{"formula": "low-density amorphous InGaZnO4 (5.24 g/cm³)", "case": "In atom (with a share of the trapped electrons; neighbours O at 2.07, 2.22, 2.50 and 2.51 Å; nearest metal Zn at 2.54 Å; 1.91 Å from the defect) at an O vacancy with one H 2.5 Å away (charge -1; as H on metal; the missing O was bonded to 1 In and 2 Zn; the metals nearest to the vacant site are Zn at 1.2 Å, In at 1.9 Å, Zn at 2.8 Å, Ga at 3.1 Å and Ga at 3.4 Å)", "xc": "r2SCAN", "remark": "a learned potential made the glass; metals trap two of the electrons, and in HSE06 such forms are almost never as stable as charge +1", "increase in s-electron count within the atomic sphere relative to the same atom without the defect": 0.23}
{"formula": "α-quartz SiO2(0001) with 9.7 geminal silanols per nm², then modified (OH replaced by Cl: 0.7 per nm²)", "case": "recoil ejection of SiCl(OH) from the surface, kick along the outward normal to the group SiCl(OH) as a whole, which has 2 Si-O bonds to the surface and whose Si lies 1.60 Å below the highest atom, 1.44 nm² cell at 0 K, one trajectory after a recoil of 21.83 eV, the departing fragment being the kicked atoms with any ligands that hung on them, less any that have broken away", "xc": "r²SCAN molecular dynamics", "magnetization inside the outgoing fragment's atomic spheres at 7.49 fs [μ_B]": 0.00, "magnetization inside the outgoing fragment's atomic spheres at 15.15 fs [μ_B]": 0.00, "magnetization inside the outgoing fragment's atomic spheres at 24.83 fs [μ_B]": 0.00, "magnetization inside the outgoing fragment's atomic spheres at 35.63 fs [μ_B]": 0.00, "magnetization inside the outgoing fragment's atomic spheres at 50.92 fs [μ_B]": 0.00, "magnetization inside the outgoing fragment's atomic spheres at 68.92 fs [μ_B]": 0.25}
{"formula": "aq. H2O2 oxidation of SiH2(OH)-SnH3 (Si-Sn bond, SiGeSn cluster model)", "case": "stepwise oxidation mechanism, 3 additional explicit waters, etchant concentration 1 mol/L", "xc": "ωB97M-V/SMD//B3LYP-D4", "remark": "this method missed its lab check", "decadic logarithm of the Eyring–Polanyi rate per bond in s⁻¹ at 25 °C with etchant at 1 mol dm⁻³": -0.5, "log_10 of the second-order transition-state theory rate constant per bond in M⁻¹ s⁻¹ (25 °C, dilute limit)": -0.5}
{"formula": "(001)-oriented polar orthorhombic Hf0.5Zr0.5O2 (space group Pca2_1) between short-circuited titanium-terminated TiN(111) electrodes", "case": "8 cation planes thick, ordered alloy, rock-salt TiN strained to fit the film, abrupt single-domain model, polarization counted from cubic fluorite, with 1/2 O removed for each outermost cation at its top interface, at the bottom electrode", "xc": "r²SCAN+rVV10", "remark": "this method missed its lab check; includes any change in the interface's bonding", "change in electron Schottky barrier height on polarization reversal (P away from minus toward the electrode) [eV]": 0.57, "effective screening length [Å]": 0.053}
{"formula": "chlorinated α-Al2O3(0001) surface: 5.1 terminal Cl per nm², 5.1 bridging OH per nm²", "case": "reaction O-H* + HfCl4 → O-HfCl3* + HCl (first ligand exchange), cell area 1.37 nm²", "xc": "RPBE//r²SCAN+rVV10", "remark": "r2SCAN+rVV10 missed its lab check on barriers; includes a rearrangement after desorption", "overall energy barrier including desorption (largest rise from any state to a subsequent one) [eV]": 3.91}
{"formula": "the reaction RhF6* → RhF5* + F* on Rh(111) precovered with 5.0 C2H5 per nm²", "case": "1.01 nm² cell", "xc": "optB88-vdW//rev-vdW-DF2", "remark": "the same calculation in rev-vdW-DF2 missed its lab check on clean surfaces' barriers", "forward activation barrier from the adsorbed reactant [eV]": 0.99}
{"formula": "a-In–Ga–Zn–O with cation ratio In:Ga:Zn = 1:2:1", "case": "Ga atom (neighbours O at 1.85, 1.96, 1.97 and 2.19 Å; H at 1.60 Å; nearest metal Ga at 3.04 Å; 1.6 Å from the defect) at interstitial H (charge -1; as H on metal; nearest metals Ga at 1.6 Å, Zn at 2.1 Å, In at 2.8 Å, Zn at 3.0 Å and Zn at 3.2 Å)", "xc": "r2SCAN", "remark": "such values missed their lab check; a learned potential made the glass; usually not the lowest form at this charge", "⁷¹Ga quadrupole coupling C_Q (eQV_zz/h) [MHz]": -31.5, "quadrupolar asymmetry": 0.27}
{"formula": "P42/nmc tetragonal ZrO2 containing 6.25% germanium and 6.25% cerium on the metal sites", "case": "no applied stress, one SQS realization with cell contents Zr28Ge2Ce2O64", "xc": "HSE06", "remark": "not checked against measurements", "computed bandgap energy (counting any defect levels) [eV]": 4.20}
{"formula": "β-Ga2O3", "sg": "C2/m", "case": "Zn on Ga's site next to Zr on Ga's site, charge +1, spin 1/2, on the Ga site with 4 O at a mean 1.84 Å and the Ga site with 6 O at a mean 2.00 Å, about C1 symmetry, nucleus: O with 3 Ga at 1.87 to 2.03 Å, 2.38 Å from the atom with the most spin", "xc": "PBEsol on HSE06 geometries", "isotropic part of the ¹⁷O hyperfine tensor [MHz]": -34.9, "A_dip(¹⁷O) (A∥ = A_iso + 2A_dip) [MHz]": -42.7, "¹⁷O nuclear quadrupole coupling e²Qq/h [MHz]": 0.87, "spin density integrated over the atom's Voronoi cell [electrons]": 0.269}
{"formula": "clean AlN(000-1)-2×2 with Al adatoms", "case": "neutral Sb atom on N's site, 1.00 nm² cell", "xc": "HSE06-D3(BJ)//r²SCAN+rVV10", "remark": "r2SCAN+rVV10 missed its lab check; includes a rearrangement of the surface", "segregation energy from the fifth atomic layer to a top-layer site that bears an adatom (negative if favourable) [eV]": -5.82, "E_seg from atomic layer 5 to a 3-fold surface-layer site (negative if favourable) [eV]": -4.98, "segregation energy, E(atomic layer 3) − E(atomic layer 5) [eV]": -2.58}
{"formula": "SiCl3OC(CH3)(CHC(CH3)(O)) adsorbed on Ni/Si-terminated NiSi(010) (axes b < a < c)", "xc": "r²SCAN+rVV10//rev-vdW-DF2", "remark": "the same calculation in rev-vdW-DF2 missed its lab check on binding energies; a lower, chelated state may have been missed", "harmonic ΔG_ads at 200 °C, 10 Pa [eV]": -1.30, "harmonic ΔG_ads at 300 °C, 10 Pa [eV]": -0.97, "harmonic ΔG_ads at 400 °C, 10 Pa [eV]": -0.65}
{"formula": "a-In-Zn-O (cation ratio In:Zn = 2:1)", "case": "O atom (bonded to 3 In and 1 Zn; to 2 In and 1 Zn without the defect; 2.95 Å from the defect) at interstitial H (charge -1; as H on metal; nearest metals In at 1.8 Å, In at 1.9 Å, In at 3.0 Å, In at 3.4 Å and Zn at 3.7 Å)", "xc": "r2SCAN", "remark": "such values missed their lab check; a learned potential made the glass; usually not the lowest form at this charge; includes a lasting rearrangement of the glass", "¹⁷O quadrupolar coupling constant C_Q [MHz]": -2.19, "quadrupolar asymmetry": 0.57}